First-principles data

When ZnInGaTe₃S (P1) is calculated with r2SCAN, the conduction-band effective mass is 0.24 m₀. We ran HSE06 on AlIn₃AsSb₃ (Cm) and found that its conduction-band effective mass is 0.04 m₀. When AgH₄MoNO₄ (I-4) is calculated with rVV10, the conduction-band effective mass is 0.82 m₀. We ran HSE06 on Ag2ZrSeTe2 (Cmc21) (remark: doubtful) and found that its conduction-band effective mass is 0.44 m₀. When MgAg₂SnS₄ (I-4) is calculated with vdW-DF3-opt2, the conduction-band effective mass is 0.14 m₀. We ran r2SCAN on La₄Sc₂O₉ (P-3m1) and found that its conduction-band effective mass is 1.90 m₀. When HgZn3Te4 (P3m1) is calculated with LDA, the conduction-band effective mass is 0.06 m₀. We ran PBEsol on K₂Li₄BiAs (Pmm2) and found that its conduction-band effective mass is 0.14 m₀. When BeMgSe₂ (I-42d) is calculated with LDA, the conduction-band effective mass is 0.38 m₀. We ran r2SCAN on PdP2S6 (Pmna) and found that its conduction-band effective mass is 1.28 m₀. When NaAuSrSe2 (P2/c) is calculated with r2SCAN, the conduction-band effective mass is 0.43 m₀. When CsPN2 (Fd-3m) is calculated with r2SCAN, the conduction-band effective mass is 0.39 m₀. We ran LDA on Hf₃S₅Te (P31m) and found that its conduction-band effective mass is 0.45 m₀. When Ca2HgO3 (R-3m) is calculated with SCAN+rVV10, the conduction-band effective mass is 0.77 m₀. We ran r2SCAN on CaPbZr2O6 (Imm2) and found that its conduction-band effective mass is 0.58 m₀. When Tl₂PbCl₆ (P-3m1) is calculated with HISS+SOC, the conduction-band effective mass is 0.74 m₀. We ran PBEsol on Al₅As₃Sb₂ (I-4m2) and found that its conduction-band effective mass is 0.24 m₀. We ran LDA on Ba₄SSe₃ (P4/mmm) (remark: doubtful) and found that its conduction-band effective mass is 0.39 m₀. When Y2In2AlN5 (R-3m) is calculated with r2SCAN (remark: doubtful), the conduction-band effective mass is 0.42 m₀. We ran rVV10 on CaRe2O8 (P-3m1) and found that its conduction-band effective mass is 1.90 m₀. When AgCuAl₂Se₄ (I-42m) is calculated with HISS+SOC, the conduction-band effective mass is 0.18 m₀. We ran r²SCAN+D3(BJ)-ATM+SOC on Na₄AuI₂Cl (P2/m) and found that its conduction-band effective mass is 0.38 m₀. We ran rSCAN on Al₄P₃As (P-4m2) and found that its conduction-band effective mass is 0.31 m₀. We ran LDA on Rb₂SrPb₂Se₄ (C2/m) and found that its conduction-band effective mass is 0.30 m₀.